With r²SCAN ΔSCF on r²SCAN+rVV10 geometries, we obtain for an O atom (bonded to C, and to La of the surface; one of 3 alike) of intact adsorbed Mo(CO)6 on bare hexagonal La₂O₃(0001) surface (coverage 0.83 × 10¹⁴ cm⁻²) (remark: not checked against measurements; a bond of the surface opens) an initial-state part of the O 1s shift (relative to O bonded to C in gaseous hexacarbonylmolybdenum) of -1.03 eV.